First-principles data

Compound  Symmetry  Theory  Computed energy band gap [eV]
CrOs2Rh2  R-3m  r2SCAN  0.00
zincblende manganese antimonide  -  r2SCAN  0.00
ScTe$_{3}$Y  Fdd2  r²SCAN+rVV10  0.57
Au$_{3}$F$_{8}$  P2$_{1}$/c  HSE06  2.70
Zr2RuO6  P21/c  r2SCAN  0.51
ScGaO2  P-3  r2SCAN  0.00
Mn$_{2}$O$_{5}$P  C2/c  r2SCAN  0.45
ScSe2  C2/m  G0W0 with spin-orbit coupling  1.33